4H-SiC (P63mc), substitutional Zn on the Si site, 4H polytype, charge -1, spin 1/2, on the hexagonal site of Si, about Cs symmetry, nucleus: C with 3 Si at 1.85 to 1.86 Å and 1 Zn at 2.17 Å, with the most spin; HSE06; ¹³C hyperfine tensor eigenvalue with the smallest absolute value 6.84 MHz; intermediate-magnitude principal value of the ¹³C hyperfine tensor 7.47 MHz; largest-magnitude principal value of the ¹³C hyperfine tensor 143 MHz; core contribution to A_iso(¹³C) -52.9 MHz